DFT results

- CaPd3S4 in Pm-3n: DFT (r2SCAN) imaginary part of the dielectric constant due to interband transitions at 3 eV 11, imaginary part of the dielectric constant due to interband transitions at 5 eV 5.0
- TlCu2S2 in I4/mmm: DFT (r2SCAN) imaginary part of the dielectric constant due to interband transitions at 3 eV 5.2, imaginary part of the dielectric constant due to interband transitions at 5 eV 3.4
- Ba$_2$Pd$_4$AgGe$_3$ in P$\bar{4}$m2: DFT (r2SCAN) imaginary part of the dielectric constant due to interband transitions at 0.5 eV 71, imaginary part of the dielectric constant due to interband transitions at 0.75 eV 43, imaginary part of the dielectric constant due to interband transitions at 1 eV 25, imaginary part of the dielectric constant due to interband transitions at 1.25 eV 18, imaginary part of the dielectric constant due to interband transitions at 1.5 eV 16, imaginary part of the dielectric constant due to interband transitions at 2 eV 11
- Y$_2$BiWO$_8$ in Cmmm: DFT (r2SCAN) imaginary part of the dielectric constant due to interband transitions at 3 eV 1.2, imaginary part of the dielectric constant due to interband transitions at 5 eV 6.8
- Er$_4$Rh$_7$Ge$_6$ in Im$\bar{3}$m: DFT (r2SCAN) imaginary part of the dielectric constant due to interband transitions at 3 eV 17, imaginary part of the dielectric constant due to interband transitions at 5 eV 9.0
- La$_3$RhC$_4$ in C2/m: DFT (r2SCAN) imaginary part of the dielectric constant due to interband transitions at 0.5 eV 47, imaginary part of the dielectric constant due to interband transitions at 0.75 eV 38, imaginary part of the dielectric constant due to interband transitions at 1 eV 43, imaginary part of the dielectric constant due to interband transitions at 1.25 eV 33, imaginary part of the dielectric constant due to interband transitions at 1.5 eV 19, imaginary part of the dielectric constant due to interband transitions at 2 eV 8.7
- Y$_4$AuS$_2$ in Cmcm: DFT (r2SCAN) imaginary part of the dielectric constant due to interband transitions at 3 eV 6.7, imaginary part of the dielectric constant due to interband transitions at 5 eV 6.3
- YAlGe in Cmcm: DFT (r2SCAN) imaginary part of the dielectric constant due to interband transitions at 3 eV 18, imaginary part of the dielectric constant due to interband transitions at 5 eV 9.6
- CaZnGa$_2$ in Cmcm: DFT (r2SCAN) imaginary part of the dielectric constant due to interband transitions at 0.5 eV 45, imaginary part of the dielectric constant due to interband transitions at 0.75 eV 30, imaginary part of the dielectric constant due to interband transitions at 1 eV 33, imaginary part of the dielectric constant due to interband transitions at 1.25 eV 30, imaginary part of the dielectric constant due to interband transitions at 1.5 eV 34, imaginary part of the dielectric constant due to interband transitions at 2 eV 27
- TiV$_5$Pd$_2$ in P$\bar{4}$m2: DFT (r2SCAN) imaginary part of the dielectric constant due to interband transitions at 0.5 eV 107, imaginary part of the dielectric constant due to interband transitions at 0.75 eV 70, imaginary part of the dielectric constant due to interband transitions at 1 eV 60, imaginary part of the dielectric constant due to interband transitions at 1.25 eV 58, imaginary part of the dielectric constant due to interband transitions at 1.5 eV 49, imaginary part of the dielectric constant due to interband transitions at 2 eV 31
- Mg$_8$NiAg$_2$ in C2/m: DFT (r2SCAN) imaginary part of the dielectric constant due to interband transitions at 3 eV 6.7, imaginary part of the dielectric constant due to interband transitions at 5 eV 1.6
- W3B2 in P4/mbm: DFT (r2SCAN) imaginary part of the dielectric constant due to interband transitions at 0.5 eV 82, imaginary part of the dielectric constant due to interband transitions at 0.75 eV 94, imaginary part of the dielectric constant due to interband transitions at 1 eV 48, imaginary part of the dielectric constant due to interband transitions at 1.25 eV 35, imaginary part of the dielectric constant due to interband transitions at 1.5 eV 43, imaginary part of the dielectric constant due to interband transitions at 2 eV 23
- La3PtAl3Ge2 in P-62m: DFT (r2SCAN) imaginary part of the dielectric constant due to interband transitions at 3 eV 20, imaginary part of the dielectric constant due to interband transitions at 5 eV 8.4
- Zr$_2$ZnAs in Amm2: DFT (r2SCAN) imaginary part of the dielectric constant due to interband transitions at 0.5 eV 42, imaginary part of the dielectric constant due to interband transitions at 0.75 eV 23, imaginary part of the dielectric constant due to interband transitions at 1 eV 18, imaginary part of the dielectric constant due to interband transitions at 1.25 eV 18, imaginary part of the dielectric constant due to interband transitions at 1.5 eV 21, imaginary part of the dielectric constant due to interband transitions at 2 eV 15
- CaMg$_5$Pd$_2$ in Immm: DFT (r2SCAN) imaginary part of the dielectric constant due to interband transitions at 3 eV 4.0, imaginary part of the dielectric constant due to interband transitions at 5 eV 2.3
- SrNi$_2$Al in P6$_3$/mmc: DFT (r2SCAN) imaginary part of the dielectric constant due to interband transitions at 3 eV 8.3, imaginary part of the dielectric constant due to interband transitions at 5 eV 3.0
- Cu$_2$NiAl in P4/mmm: DFT (r2SCAN) imaginary part of the dielectric constant due to interband transitions at 0.5 eV 66, imaginary part of the dielectric constant due to interband transitions at 0.75 eV 36, imaginary part of the dielectric constant due to interband transitions at 1 eV 19, imaginary part of the dielectric constant due to interband transitions at 1.25 eV 15, imaginary part of the dielectric constant due to interband transitions at 1.5 eV 13, imaginary part of the dielectric constant due to interband transitions at 2 eV 10
- MnFe4B2P in I4/mcm: DFT (r2SCAN) imaginary part of the dielectric constant due to interband transitions at 3 eV 11, imaginary part of the dielectric constant due to interband transitions at 5 eV 8.8
- La$_2$PdAu$_3$Sn$_2$ in P3m1: DFT (r2SCAN) imaginary part of the dielectric constant due to interband transitions at 3 eV 12, imaginary part of the dielectric constant due to interband transitions at 5 eV 7.7
- Mn$_4$Fe$_2$Ga$_3$ in P$\bar{3}$m1: DFT (r2SCAN) imaginary part of the dielectric constant due to interband transitions at 0.5 eV 28, imaginary part of the dielectric constant due to interband transitions at 0.75 eV 22, imaginary part of the dielectric constant due to interband transitions at 1 eV 20, imaginary part of the dielectric constant due to interband transitions at 1.25 eV 18, imaginary part of the dielectric constant due to interband transitions at 1.5 eV 18, imaginary part of the dielectric constant due to interband transitions at 2 eV 16
- HfCoIr in Imma: DFT (r2SCAN) imaginary part of the dielectric constant due to interband transitions at 3 eV 17, imaginary part of the dielectric constant due to interband transitions at 5 eV 10
- PbTh$_2$N$_2$ in I4/mmm: DFT (r2SCAN) imaginary part of the dielectric constant due to interband transitions at 3 eV 13, imaginary part of the dielectric constant due to interband transitions at 5 eV 7.4
- LaNiPtAl2 in P4/nmm: DFT (r2SCAN) imaginary part of the dielectric constant due to interband transitions at 0.5 eV 87, imaginary part of the dielectric constant due to interband transitions at 0.75 eV 48, imaginary part of the dielectric constant due to interband transitions at 1 eV 41, imaginary part of the dielectric constant due to interband transitions at 1.25 eV 20, imaginary part of the dielectric constant due to interband transitions at 1.5 eV 19, imaginary part of the dielectric constant due to interband transitions at 2 eV 15
- TiTa3Mo in Cm: DFT (r2SCAN) imaginary part of the dielectric constant due to interband transitions at 0.5 eV 142, imaginary part of the dielectric constant due to interband transitions at 0.75 eV 78, imaginary part of the dielectric constant due to interband transitions at 1 eV 48, imaginary part of the dielectric constant due to interband transitions at 1.25 eV 28, imaginary part of the dielectric constant due to interband transitions at 1.5 eV 20, imaginary part of the dielectric constant due to interband transitions at 2 eV 17
- Zr$_2$Ti$_2$N$_3$ in C2/m: DFT (r2SCAN) imaginary part of the dielectric constant due to interband transitions at 3 eV 12, imaginary part of the dielectric constant due to interband transitions at 5 eV 5.8
- Ca$_3$Pt$_2$Zn$_9$ in Immm: DFT (r2SCAN) imaginary part of the dielectric constant due to interband transitions at 3 eV 7.2, imaginary part of the dielectric constant due to interband transitions at 5 eV 4.7
- Mn2MoAl in Fm-3m: DFT (r2SCAN) imaginary part of the dielectric constant due to interband transitions at 3 eV 21, imaginary part of the dielectric constant due to interband transitions at 5 eV 9.3
- Ti$_6$Al$_2$O in P$\bar{3}$m1: DFT (r2SCAN) imaginary part of the dielectric constant due to interband transitions at 3 eV 15, imaginary part of the dielectric constant due to interband transitions at 5 eV 6.8
- LaIr$_3$AuB in P6/mmm: DFT (r2SCAN) imaginary part of the dielectric constant due to interband transitions at 3 eV 16, imaginary part of the dielectric constant due to interband transitions at 5 eV 8.0
- Ag2Zn7Ga2 in C2/m: DFT (r2SCAN) imaginary part of the dielectric constant due to interband transitions at 0.5 eV 108, imaginary part of the dielectric constant due to interband transitions at 0.75 eV 77, imaginary part of the dielectric constant due to interband transitions at 1 eV 60, imaginary part of the dielectric constant due to interband transitions at 1.25 eV 44, imaginary part of the dielectric constant due to interband transitions at 1.5 eV 36, imaginary part of the dielectric constant due to interband transitions at 2 eV 25
- LaTiPd$_6$ in P4/mmm: DFT (r2SCAN) imaginary part of the dielectric constant due to interband transitions at 3 eV 25, imaginary part of the dielectric constant due to interband transitions at 5 eV 9.5
- V$_2$B in I4/mcm: DFT (r2SCAN) imaginary part of the dielectric constant due to interband transitions at 3 eV 21, imaginary part of the dielectric constant due to interband transitions at 5 eV 14